First-principles data

Q: What does PBEsol give for Ca2PdAu3Cd2 (space group P3m1)?
A: The formation energy is -0.57 eV/atom.

Task: estimate the r2SCAN result for Ag4AlGa (space group Pmc2_1).
Answer: theoretical bandgap 0.00 eV

Task: estimate the PBEsol result for Ca2TiBiO6 (space group R3).
Answer: DOS within ~0.2 eV of EF 0.345 states/eV per atom

Task: estimate the r2SCAN result for LiBC4N4 (space group P-43m).
Answer: atomic volume 16.5 Å3/atom

Q: What does r2SCAN give for Nb4Ga2BC (space group P312)?
A: The volumetric mass density is 7.511 g/cm3, the mean NN distance is 2.352 angstrom, the unit-cell parameter a is 5.482 angstrom and the lattice constant c is 13.61 angstrom.

Task: estimate the PET-OMat-S (machine-learned potential) result for Mo2WSi3C6 (space group P3m1) (remark: without LO-TO splitting).
Answer: maximum zone-center phonon frequency (no LO-TO splitting) 828 cm^-1

Q: What does r2SCAN give for Nb3VCr2Co2 (space group Cmmm)?
A: The formation energy is 0.06 eV/atom.

Q: What does MACE-MPA-0 (machine-learned potential) give for Nb2MoCo (space group P4/mmm)?
A: The bulk modulus B0 is 205 GPa.

Task: estimate the SevenNet-l3i5 (machine-learned potential) result for Fe5PbAl4 (space group P4/mmm) (remark: without LO-TO splitting).
Answer: maximum zone-center phonon frequency (no LO-TO splitting) 344 cm^-1

Task: estimate the ωB97X result for HCl3 (space group P2_1/m).
Answer: absorption edge at α = 10 μm⁻¹ 9.474 eV, reflectance R at λ = 589 nm 4.269 %, index of refraction at 589 nm 1.521, k (589 nm) 0.000, index of refraction at 193 nm 1.605 and k (193 nm) 0.000

Task: estimate the r2SCAN result for Sr2RhH5 (space group I4mm).
Answer: volumetric mass density 4.264 g/cm3, mean NN distance 1.939 angstrom, unit-cell parameter a 5.334 angstrom, lattice constant c 7.752 angstrom and average Rh-site bond length (5 nearest neighbors) 1.700 angstrom
Measurements on Sr2RhH5 (fluorite-type metal lattice, Fm-3m) find a density of 4.2 g/cm³.

Q: What does HISS give for C10H3Br2Cl2IN2 (space group P1) (under an applied pressure of 2 GPa)?
A: The theoretical bandgap is 4.23 eV.

Q: What does PBEsol give for HgSnSTe (space group P2/m) (in the unit cell of PbSnSTe)?
A: The DOS within ~0.2 eV of EF is 0.357 states/eV per atom.

Task: estimate the r2SCAN+rVV10 result for KMn2F7 (space group Cmmm).
Answer: total magnetic moment per atom 0.80 μB per atom

Task: estimate the HSE06 result for Pb2Mg5S4Se3 (space group R3m).
Answer: theoretical minimum direct energy gap 1.728 eV

Task: estimate the PBEsol result for Rh3Co13 (space group Cmm2) ((010)-plane biaxial strain: -1%) (remark: doubtful).
Answer: E_strain 3.796 meV atom⁻¹